Calculated properties

Ti3TaMo8 (space group Immm) | PET-OMat-S (machine-learned potential) | bulk modulus B_0: 203 GPa
ordered AlAs0.6P0.2Sb0.2 (space group Cm, monoclinic) | GGA-PBEsol | bulk modulus B_0: 70 GPa
Sr2Ga3 (space group Cmcm, orthorhombic) | MACE-MPA-0 (machine-learned potential) | bulk modulus B_0: 34 GPa
ZrNbMo2Cr4C4 (space group I4mm) | PET-OMat-S (machine-learned potential) | bulk modulus B_0: 238 GPa